DFT results

monoclinic ScClI2 [C2/m], S dopant on an I site (S_{I}), 6.25% S-doped by rVV10 → computed largest energy gap near the Fermi level 1.636 eV, computed occupied-unoccupied gap 0.000 eV
MnS2 [P63mc], sheet, 2 layers by DFT-LDA → WF 5.98 eV
PtHg, film, in (110) orientation,, ≈8 Å thick, Hg → Cd substitution at the outermost Hg sites by DFT (PBEsol) → density of states N(E) averaged over approximately E_F ± 0.2 eV 0.358 states/eV per atom
monoclinic Sr3PdCu [P21/m], (010) surface plane, thickness t = 8.3 Å by DFT-LDA → density of states N(E) averaged over approximately E_F ± 0.2 eV 0.539 states/eV per atom